Simulation summary

Q: What does r2SCAN give for the Sc-Mg-Cu compound Sc3MgCu8 in P3m1, No. 156 (remark: −2.15 eV on another face)?
A: The adsorption energy E_ads of Cl at the r2SCAN level is -2.88 eV.

Q: What does r2SCAN give for the (01-12) surface of Cu3Be8Al in R3m (slab: large)?
A: The adsorption energy E_ads of Cl at the r2SCAN level is -1.91 eV, the r2SCAN-calculated adsorption energy E_ads for OH is -2.30 eV and the r²SCAN adsorption energy difference ΔE_Cl − ΔE_OH is 0.39 eV.

Task: estimate the r2SCAN result for the (001) surface of Mg10Cu9Si2 in Fmm2 (slab: large).
Answer: adsorption energy E_ads of Cl at the r2SCAN level -1.96 eV, r2SCAN-calculated adsorption energy E_ads for OH -1.73 eV and r²SCAN adsorption energy difference ΔE_Cl − ΔE_OH -0.23 eV

Task: estimate the r2SCAN result for the Mg3GeN(100) surface in Pm-3m, No. 221 (slab: large).
Answer: adsorption energy E_ads of Cl at the r2SCAN level -2.10 eV